Simulation summary

crystal	system	method	remark	decades of uptake selectivity, Mo(110) over hydroxylated SiC, at 250 °C	decades of uptake selectivity, Mo(110) over hydroxylated SiC, at 400 °C	decades of uptake selectivity, Mo(110) over hydroxylated SiC, at 550 °C
bare Mo(110) versus 4H-SiC(0001), with one OH on each top Si atom	initial uptake of MoCl5 after the inhibitor aniline (100 Pa; a layer with a one-molecule gap in each cell wherever it stays), precursor pressure at the surface 10 Pa	transition-state theory on r2SCAN+rVV10 (no better than guessing on published processes)	this method missed its lab check on sticking probabilities; first steps on ideal surfaces, not a film's selectivity; this approach missed its lab check on selectivity; uptake on Mo(110) may be too high; uptake on hydroxylated SiC may be too high	8.4	7.9	7.6